First-principles data

compound	space group	system	theory	remark	result
HfSe₂ (hafnium(IV) selenide)	P3̄m1	on the lattice of HfS2	PBE+D3(BJ)	-	density of states within about 0.2 eV of the Fermi level 0.115 states/eV per atom
MnZnF₄	I4₁/a	-	PET-OMat-S (machine-learned potential)	not the ground state	lowest optical phonon at the zone centre (negative if imaginary) 28.40 cm⁻¹